{"formula": "AuLiSn", "sg": "P6_3/mmc, No. 194", "xc": "r²SCAN", "magnetic moment [μB/atom]": 0.00}